DFT results

r²SCAN predicts that orthorhombic Ag4 La2 Mg3 (No. 64) has an interband contribution to ε_2 at 3 eV of 6.5 and an interband contribution to ε_2 at 5 eV of 5.3.

r²SCAN predicts that tetragonal Co2 Fe1 Ga1 N1 (No. 123) has a cell volume per atom of 10.5 Å3/atom.